Calculated properties

monoclinic hafnium(IV) oxide, Co_{Hf}, spin magnetic moments of 3 and 2 μB in charge states +2 and +1, respectively, metastable in charge state +1 by HISS (remark: the same atoms are lower as another defect; the spin is unsure; a lower electronic state was found; such values missed their lab check) => vertical emission energy if radiative (electron capture at charge +2) 4.47 eV